the reaction chd* → cyclo[CH2CHCHCHCHCH]* + H* on Ir(111) precovered with 1.9 hfac per nm² (1.61 nm² cell, chd: 1,3-cyclohexadiene, hfac: hexafluoroacetylacetonate) was studied in harmonic transition-state theory on RPBE//rev-vdW-DF2 (remark: any barrier to entering the layer is left out; may be too fast, as any rise to the separated fragments isn't counted), where its log10 of the reactive uptake coefficient at 300 °C, excluding site blocking by the layer equals -10.4. Rh(CH2CHCH2)3* → Rh(CH2CHCH2)2(CH2CHCH)* + H* on Rh(111) precovered with 7.6 CO/nm² (slab area 1.57 × 10⁻¹⁴ cm² per cell) was studied in harmonic transition-state theory on rev-vdW-DF2 (remark: this method missed its lab check on clean surfaces' barriers; any barrier to entering the layer is left out; may be too fast, as any rise to the separated fragments isn't counted), where its log10 of the reactive uptake coefficient at 300 °C, excluding site blocking by the layer equals 0.0. Within harmonic transition-state theory on rev-vdW-DF2, CH3OH* → CH2OH* + H* on Ru(0001) precovered with 9.8 CO/nm² (slab area 1.02 × 10⁻¹⁴ cm² per cell) (remark: this method missed its lab check on clean surfaces' barriers; any barrier to entering the layer is left out) is found to have a log10 of the reactive uptake coefficient at 300 °C, excluding site blocking by the layer of -4.8. Within harmonic transition-state theory on RPBE//rev-vdW-DF2, the reaction CH3CH(CH3)OH* → CH3CH(CH3)O* + H* on Mo(110) precovered with 1.8 CH2CHCHCH2 per nm² (1.12 nm² cell) (remark: the layer has a lower arrangement that the search missed; any barrier to entering the layer is left out; may be too fast, as any rise to the separated fragments isn't counted) is found to have a log10 of the reactive uptake coefficient at 300 °C, excluding site blocking by the layer of -7.6.